Simulation summary

Compound, Space group, System, Theory, Remark, Result, expt.
ordered Ga0.25Al0.75Sb, "Cc, no. 9", "Cd at the Al position (Cd(Al)) (site 1 of 3), 1 of 12 replaced", r²SCAN, -, calculated widest band gap in the vicinity of the Fermi level 1.086 eV; calculated occupied-unoccupied gap 0.000 eV, -
InAlO3, "R3, no. 146", "neutral In vacancy defect (Vac(In)) (3-fold site), 40-atom supercell", r²SCAN, -, average displacement of first-nearest-neighbor atoms away from the defect site -0.001 Å; maximum host-atom displacement 0.181 Å, -
Hf8Al, "I4/mmm, no. 139", -, r²SCAN, -, enthalpy of formation -0.06 eV atom⁻¹, -
hcp Sn, P63/mmc, "(10-11) surface, 10.2 Å film", GGA-PBEsol, -, work function φ 4.23 eV, Sn (hexagonal): work function = 4.38 eV (photoelectric effect)
Ag3Al, "C2/c, no. 15", "neutral Ag vacancy defect (Vac(Ag)) (next to 9 Ag and 3 Al), 32-atom supercell", r²SCAN, -, average displacement of first-nearest-neighbor atoms away from the defect site -0.045 Å; maximum host-atom displacement 0.142 Å, -
La2AuGe, "P4/mmm, no. 123", "(110) facet, 10.3 Å thick film", BLYP, -, work function φ 2.54 eV, -
TiMnCoGe, F-43m, "(110) surface, 8.1 Å film", WC, -, work function φ 4.18 eV, -
CaPb2O2Cl2, -, "neutral O vacancy defect (Vac(O)) in a sheet, 35-atom supercell", GGA-PBEsol, -, CBM depth below vacuum 3.17 eV, -
Tm, -, "(001)-oriented slab, ~8 Å thick, outermost Tm replaced by Zr", GGA-PBEsol, doubtful, DOS within ~0.2 eV of E_F 4.111 states/eV per atom; spin polarization near E_F -28.18 %, -
V5Ga2C3, "R-3m, no. 166", "neutral vanadium-on-Ga antisite, 40-atom cell, chemical potentials of the pure elements", GGA-PBEsol, -, defect formation energy 1.28 eV, -
SrFeN2, -, "(110)-oriented slab, ca. 9 Å thick, in the ordered crystal's own setting", GGA-PBEsol, -, work function φ 2.12 eV, -
Mg2Ge3O8, C2/m, -, GGA-PBEsol, -, calculated VBM–CBM gap 3.30 eV, -
Cs3Al2GaBi3H3, R3, -, r²SCAN, -, atomic volume 30.3 Å³/atom, -
AgSn2As3, Cc, -, GGA-PBEsol, -, calculated VBM–CBM gap 0.00 eV, -
mitrofanovite Pt3Te4, R-3m, "I substituting for Te (site 1 of 2), 1 in 16", v2-sregTM, -, DOS within ~0.4 eV of E_F 0.360 states/eV per atom, -
Rb2BaCd2Se3S, "Cm, no. 8", -, PET-MAD-S 1.6 (machine-learned potential), -, enthalpy of formation -1.38 eV atom⁻¹, -